DFT results

HSE06 on r2SCAN geometries run on a-InGaZnO4 at a low density of 5.53 g/cm³, In atom (with a share of the trapped electrons; neighbours O at 2.14, 2.16 and 2.18 Å; nearest metal Zn at 2.54 Å; 2.04 Å from the defect) at an O vacancy holding one H (charge -1; as H on metal; the missing O was bonded to 2 In, 1 Ga and 1 Zn; nearest metals Zn at 1.6 Å, In at 2.0 Å, In at 2.7 Å, Ga at 3.3 Å and Zn at 3.4 Å) (remark: such values missed their lab check, which had only other elements; a learned potential made the glass; metals trap two of the electrons, and in HSE06 such forms are almost never as stable as charge +1; includes a lasting rearrangement of the glass) finished: nuclear quadrupole interaction constant C_Q(¹¹⁵In) = -506 MHz, EFG asymmetry parameter η = 0.16